DFT results

Formula; Case; Functional; Remark; Log10 of the rate constant of crossing the barrier in s⁻¹ (from the adsorbed state, 300 °C); Log10 of the rate constant of crossing the barrier in s⁻¹ (from the adsorbed state, 400 °C)
SiO₂(101) surface (α-cristobalite) bearing 4.9 OH/nm² as single silanols; "reaction O-Mo(NtBu)2(NMe2)* + H2O → O-Mo(NtBu)2(OH)* + HNMe2 (co-reactant's ligand exchange; following O-H* + Mo(NtBu)2(NMe2)2 → O-Mo(NtBu)2(NMe2)* + HNMe2; the grafted Mo is bonded to one O of the surface), 1.63 nm² cell"; transition-state theory on RPBE//r2SCAN+rVV10; "r2SCAN+rVV10 missed its lab check on barriers; the products lie above the transition state"; 5.6; 6.5